Computed values

Task: estimate the LDA result for CuGa3Ni2 in P-3m1.
Answer: DOS within ~0.2 eV of E_F 0.288 states/eV per atom

Task: estimate the PBEsol result for Rb2TeSOF4 in Cm.
Answer: orientationally averaged electronic relative permittivity ε_r,∞ 2.670 and orientationally averaged refractive index in the long-wavelength limit 1.634